Calculations on the reaction cyclo[CCH(O)CH2CH2CHCHCH2CH2]* + O* → cyclo[CCH(O)CH2CH2CCHCH2CH2]* + OH* on Rh(100) with optB88-vdW//rev-vdW-DF2 (remark: not checked against measurements) yield a surface reaction energy ΔE, each adsorbate in its own cell of -0.30 eV.
With rev-vdW-DF2, we obtain for the formation of Hacac* and Ir(acac)* from Ir(acac)2* and H* on Ir(100) (Hacac: acetylacetone (enol), acac: acetylacetonate) (remark: this method puts whole depositions too far uphill) a surface reaction energy ΔE, each adsorbate in its own cell of -0.25 eV.
With optB88-vdW//rev-vdW-DF2, we obtain for the reaction AlH(CH₃)₂* → AlH(CH₃)* + CH₃* on Al-terminated RuAl(100) precovered with 1.9 PF₃ per nm² (lateral cell area: 1.07 nm²) (remark: this method puts whole depositions too far uphill; it may split as it lands) a surface reaction energy ΔE, each adsorbate in its own cell of 0.42 eV.